{"compound": "Hf2Ru3Sb2", "space_group": "R3m", "method": "r²SCAN with spin-orbit coupling", "split-off energy of the valence edge in r2SCAN [eV]": 0.062, "spin splitting at the valence edge in r2SCAN [meV]": 8, "spin splitting at the conduction edge in r2SCAN [meV]": 15, "valley splitting of the valence edge in r2SCAN [meV]": 0.000}